Calculated properties

Calculations on Cu4Ni3Co3 (P3m1) with hybrid DFT (HSE06) yield an E_f of 0.0 eV/atom.
Calculations on a neutral chlorine monovacancy (V(Cl)) (site 1 of 3) in MoOCl3 (C2) (30-atom cell, chemical potentials of the pure elements) with rVV10 yield an E_f of 2.9 eV.
Calculations on a neutral Se-on-Ga antisite in a sheet of Ni5GaSe2 (32-atom cell) with DFT (r2SCAN) yield a z_max − z_min of the atomic positions of 6.496 Å, an average outward breathing displacement of the defect's nearest neighbours of 0.020 Å and a maximum host-atom displacement Δr_max of 0.052 Å.
With DFT (PBEsol), we obtain for the (11-20) facet of SnTi4N2O (P-6m2) (7.6 Å thick) a work function φ of 3.5 eV.